Computed values

BaMn2Sn2 [I4/mmm], applied [100]–[001] shear of +2.25% by MACE-MPA-0 (machine-learned potential) (remark: without LO-TO splitting) => top zone-centre optical mode 168 cm⁻¹
HgZnTe2 [I-42d], at 3 GPa by HSE06 (remark: without LO-TO splitting) => top zone-centre optical mode 198 cm⁻¹
AsB4P2Sb [Amm2], at p = 7.5 GPa by PBEsol (remark: without LO-TO splitting) => top zone-centre optical mode 786 cm⁻¹
ordered Mg0.5Zn0.5O [R3m], -4.5% [11-20] uniaxial strain by PBEsol (remark: without LO-TO splitting) => top zone-centre optical mode 558 cm⁻¹
C5Si4Ti [Imm2] by r2SCAN (remark: without LO-TO splitting) => top zone-centre optical mode 865 cm⁻¹
Al3NP2 [P3m1] by PET-OMat-S+D3(BJ) (machine-learned potential) (remark: without LO-TO splitting) => top zone-centre optical mode 672 cm⁻¹
MoPd3 [P6_3/mmc] by HSE06 (remark: without LO-TO splitting) => top zone-centre optical mode 240 cm⁻¹
NaLi2Zr3Rh3Sn3 [Imm2], at 3 GPa by HSE06 (remark: without LO-TO splitting) => top zone-centre optical mode 411 cm⁻¹